r²SCAN run on WFe4Al in F-43m finished: saturation magnetisation μ_0M_s = 1.30 T, spin polarization at the Fermi level = 15 %
r²SCAN run on Co2NbSc in P4/mmm finished: saturation magnetisation μ_0M_s = 0.41 T, spin polarization at the Fermi level = 70 %
r²SCAN run on RuMnSi2 in Pmma finished: saturation magnetisation μ_0M_s = 0.17 T, spin polarization at the Fermi level = -60 %
r2SCAN+U run on K2MnSi3O8 in P1 finished: saturation magnetisation μ_0M_s = 0.28 T